- gas-phase ion-pair formation e⁻ + AlH2(tBu) → AlH2⁻ + tBu⁺ + e⁻: ωB97M-V//ωB97X-D3(BJ) (remark: not checked against measurements) thermochemical threshold energy at 0 K 8.47 eV
- the gas-phase dissociative ionization e⁻ + InCl2(OH2) → InCl2 + H2O⁺ + 2 e⁻: B2GP-PLYP-D3(BJ)//ωB97X-D3(BJ) (remark: not checked against measurements) thermochemical threshold energy at 0 K 13.06 eV
- gas-phase dissociative ionization e⁻ + ZnMe(OH) → Zn(OH) + CH3⁺ + 2 e⁻: ωB97M-V//ωB97X-D3(BJ) (remark: not checked against measurements) thermochemical threshold energy at 0 K 13.00 eV
- dissociative ionization of gaseous Ge(OH)₃ to Ge(OH)₂⁺ + OH + 2e⁻ by electron impact: B2GP-PLYP-D3(BJ)//ωB97X-D3(BJ) (remark: not checked against measurements) thermochemical threshold energy at 0 K 11.75 eV
- the gas-phase dissociative ionization e⁻ + SnH(NMe2)2 → Sn(NMe2)2 + H⁺ + 2 e⁻: r2SCAN-D4//ωB97X-D3(BJ) (remark: not checked against measurements) thermochemical threshold energy at 0 K 14.91 eV
- gas-phase CO⁺ formation via e⁻ + Co(CO)₂(NO)(PH₃) → Co(CO)(NO)(PH₃) + CO⁺ + 2e⁻: ωB97M-V//ωB97X-D3(BJ) (remark: not checked against measurements; spin-contaminated) thermochemical threshold energy at 0 K 15.43 eV
- the gas-phase ion-pair formation e⁻ + RuO(OH)2 → RuO(OH)⁺ + OH⁻ + e⁻: CCSD(T)//ωB97X-D3(BJ) (remark: not checked against measurements; some of this molecule's thresholds have a large triples correction; a ground state's spin is unsure) thermochemical threshold energy at 0 K 9.90 eV
- gas-phase dissociative ionization e⁻ + GeMe(OMe)3 → Ge(OMe)3⁺ + CH3 + 2 e⁻: r2SCAN-D4//ωB97X-D3(BJ) (remark: not checked against measurements) thermochemical threshold energy at 0 K 10.29 eV
- dipolar dissociation (DD) channel e⁻ + RhCl₂(OH) → [OH]⁻ + [RhCl₂]⁺ + e⁻ (gas phase): B2GP-PLYP-D3(BJ)//ωB97X-D3(BJ) (remark: not checked against measurements; a ground state's spin is unsure) thermochemical threshold energy at 0 K 10.57 eV
- electron-induced loss of a singly charged oxygen cation from gas-phase ZrOBr leaving neutral ZrBr and 2 free electrons: PBE0-D3(BJ)//ωB97X-D3(BJ) (remark: not checked against measurements; a ground state's spin is unsure) thermochemical threshold energy at 0 K 21.46 eV
- Cl⁻ production by DEA to gas-phase CHClBrI with CHBrI as the neutral fragment: CCSD(T)//ωB97X-D3(BJ) (remark: not checked against measurements) thermochemical threshold energy at 0 K -0.41 eV
- the gas-phase dissociative electron attachment e⁻ + GeMeI3 → GeMeI2 + I⁻: r2SCAN-D4//ωB97X-D3(BJ) (remark: not checked against measurements) thermochemical threshold energy at 0 K -0.49 eV
- F-loss channel forming C₂H₅⁻ in DEA to gaseous C₂H₅F, parent molecule: fluoroethane: ωB97M-V//ωB97X-D3(BJ) (remark: not checked against measurements) thermochemical threshold energy at 0 K 5.07 eV
- the gas-phase dissociative ionization e⁻ + RuO2I2 → RuOI2⁺ + O + 2 e⁻: CCSD(T)//ωB97X-D3(BJ) (remark: not checked against measurements; some of this molecule's thresholds have a large triples correction) thermochemical threshold energy at 0 K 13.05 eV
- the gas-phase dissociative ionization e⁻ + InMe2(OtBu) → InMe(OtBu) + CH3⁺ + 2 e⁻: r2SCAN-D4//ωB97X-D3(BJ) (remark: not checked against measurements) thermochemical threshold energy at 0 K 12.46 eV
- electron-induced loss of a singly charged chlorine cation from gas-phase CClBr leaving neutral CBr and 2 free electrons: PBE0-D3(BJ)//ωB97X-D3(BJ) thermochemical threshold energy at 0 K 16.40 eV
- gas-phase dissociative ionization e⁻ + SiH2(OSiMe3) → SiH2⁺ + OSiMe3 + 2 e⁻: r2SCAN-D4//ωB97X-D3(BJ) (remark: not checked against measurements) thermochemical threshold energy at 0 K 13.51 eV
- gas-phase dissociative electron attachment e⁻ + HfCp(NMe2) → HfCp + NMe2⁻: r2SCAN-D4//ωB97X-D3(BJ) (remark: not checked against measurements) thermochemical threshold energy at 0 K 3.36 eV
- gas-phase dissociative electron attachment e⁻ + CH3CF=CH2 → CH3CFCH⁻ (as loosely held pieces) + H, parent molecule: 2-fluoropropene: PBE0-D3(BJ)//ωB97X-D3(BJ) (remark: not checked against measurements) thermochemical threshold energy at 0 K 2.98 eV
- gas-phase dissociative ionization e⁻ + MoCl(NMe2) → Mo(NMe2)⁺ + Cl + 2 e⁻: r2SCAN-D4//ωB97X-D3(BJ) (remark: not checked against measurements) thermochemical threshold energy at 0 K 10.67 eV
- gas-phase dissociative ionization e⁻ + PH(NMe2) → P(NMe2)⁺ + H + 2 e⁻: PBE0-D3(BJ)//ωB97X-D3(BJ) (remark: not checked against measurements) thermochemical threshold energy at 0 K 10.00 eV
- gas-phase dissociative electron attachment e⁻ + Ti(iPr)Cl3 → Ti(iPr)Cl2⁻ (rearranged) + Cl: r2SCAN-D4//ωB97X-D3(BJ) (remark: not checked against measurements) thermochemical threshold energy at 0 K 3.25 eV
- electron-impact ion-pair formation from gas-phase MnO₃Cl giving MnO₂Cl⁺ and O⁻: ωB97M-V//ωB97X-D3(BJ) (remark: not checked against measurements; unsure, as CCSD(T) disagrees; the double hybrid and the other functionals disagree; spin-contaminated) thermochemical threshold energy at 0 K 12.20 eV
- the gas-phase dissociative ionization e⁻ + SiH(NEt2) → Si(NEt2) + H⁺ + 2 e⁻: CCSD(T)//ωB97X-D3(BJ) (remark: not checked against measurements) thermochemical threshold energy at 0 K 16.83 eV
- gas-phase dissociative ionization e⁻ + SnMe2(NH2)2 → SnMe(NH2)2 + CH3⁺ + 2 e⁻: PBE0-D3(BJ)//ωB97X-D3(BJ) (remark: not checked against measurements) thermochemical threshold energy at 0 K 12.71 eV
- the gas-phase dissociative electron attachment e⁻ + WF4Cl → WF4⁻ + Cl: B2GP-PLYP-D3(BJ)//ωB97X-D3(BJ) (remark: not checked against measurements) thermochemical threshold energy at 0 K 1.27 eV
- gas-phase dissociative ionization e⁻ + GaMe2(NEtMe) → GaMe2⁺ + NEtMe + 2 e⁻: B2GP-PLYP-D3(BJ)//ωB97X-D3(BJ) (remark: not checked against measurements) thermochemical threshold energy at 0 K 9.33 eV
- the gas-phase ion-pair formation e⁻ + SiF(OMe) → Si(OMe)⁺ + F⁻ + e⁻: PBE0-D3(BJ)//ωB97X-D3(BJ) (remark: not checked against measurements) thermochemical threshold energy at 0 K 9.43 eV
- electron-induced loss of a singly charged fluorine cation from gas-phase BFI₂ leaving neutral BI₂ and 2 free electrons: r2SCAN-D4//ωB97X-D3(BJ) (remark: not checked against measurements) thermochemical threshold energy at 0 K 24.25 eV
- the gas-phase ion-pair formation e⁻ + Hf(NCO)4 → Hf(NCO)3⁺ + NCO⁻ + e⁻: PBE0-D3(BJ)//ωB97X-D3(BJ) (remark: not checked against measurements) thermochemical threshold energy at 0 K 9.24 eV
- the gas-phase dissociative ionization e⁻ + BH3(PMe3) → BH3⁺ + PMe3 + 2 e⁻: PBE0-D3(BJ)//ωB97X-D3(BJ) (remark: not checked against measurements) thermochemical threshold energy at 0 K 13.63 eV
- gas-phase dissociative electron attachment e⁻ + HfEt → Hf + C2H5⁻: r2SCAN-D4//ωB97X-D3(BJ) (remark: not checked against measurements; an atom's spin-orbit lowering may be too small) thermochemical threshold energy at 0 K 3.05 eV